[r2SCAN meta-GGA] Sr2CuGa in R3m: intermediate principal plasma energy normalized to the largest = 1, solar absorption efficiency of a flat surface = 34 %, daylight transmittance at a film thickness of 10 nm = 50 %, Q_LSP (−ε′/ε″) at 633 nm = 0.77, optical reflectivity at a wavelength of 633 nm = 62 %, difference in %R between polarizations (λ = 633 nm) = 4 points
[r2SCAN meta-GGA] Pr3Ni4Ge4 in Immm: shear modulus = 44 GPa, Young's modulus = 116 GPa
[r2SCAN meta-GGA] LiPd6Al in Fm-3m: average volume per atom = 14 Å3/atom
[r2SCAN+rVV10] Ho2O2S in P-3m1: κL along a at 300 K (BTE, r2SCAN) = 20.06 W/m·K, κL along b at 300 K (r2SCAN, phonon BTE) = 20.06 W/m·K, lattice thermal conductivity κL in the c direction at 300 K from the phonon BTE with the r2SCAN functional = 13.43 W/m·K, thermal-conductivity-weighted median phonon mean free path at 300 K from r2SCAN BTE calculations = 65.9 nm, r2SCAN-BTE orientationally averaged lattice thermal conductivity at 300 K in the isotopically pure limit = 17.90 W/m·K, proportion of heat-carrying phonon scattering due to four-phonon interactions in an r2SCAN BTE calculation at 300 K = 4.1 %